1. KCaAs (P4/nmm): TASK average electron effective mass 0.95 mₑ
2. SnPb<sub>2</sub>SiO<sub>8</sub> (Immm, #71): r²SCAN average electron effective mass 0.15 mₑ
3. HgZn2S2Te (P3m1): HISS average electron effective mass 0.12 mₑ
4. Pb<sub>2</sub>HgSn<sub>3</sub>S<sub>6</sub> (C2/m, #12): HSE06 average electron effective mass 0.20 mₑ
5. SrPb<sub>2</sub>SnTe<sub>4</sub> (P2/m, #10): optPBE-vdW (remark: doubtful) average electron effective mass 0.14 mₑ
6. TlBr2I (C2/m): TASK average electron effective mass 0.62 mₑ
7. SrGaPO (P3m1, #156): PBEsol+D3(BJ) average electron effective mass 0.30 mₑ
8. Ga4AlP4As (I-4m2): HSE06 average electron effective mass 0.36 mₑ
9. LiCd<sub>2</sub>GaO<sub>4</sub> (I-42m, #121): HISS average electron effective mass 0.33 mₑ
10. SnGe2O6 (P-31m): TASK average electron effective mass 0.26 mₑ
11. SrZnO2 (P3121): r2SCAN+D4 average electron effective mass 0.38 mₑ
12. ThOsH6 (R-3m): HSE06 average electron effective mass 0.68 mₑ